First-principles data

Compound; Space group; Theory; Near-Fermi-level density of states (DOS, window half-width ≈ 0.4 eV) [states/eV per atom]; Spin polarization near EF [%]; Largest local spin magnetic moment μ_spin [μ_B]
Al₂CoCu; P4/mmm; HSE06; 0.186; -8.97; 1.252